First-principles data

compound & system & functional & remark & solution energy (taking up monoclinic NbON and giving off monoclinic HfO2) [eV per Nb] & vacuum-level offset of the doped film minus that of the undoped film (dopant-side face relative to the opposite face) [eV] \\
\hline
a free-standing (-111) film of 6 cation layers cut from monoclinic (P21/c) HfO2 & bare, doped with 1 Nb for Hf and 1 N for O per 44 Å² cell, dopants in the outermost cation layer & PBEsol on r²SCAN+rVV10 geometries & not checked against measurements & 0.079 & -0.19 \\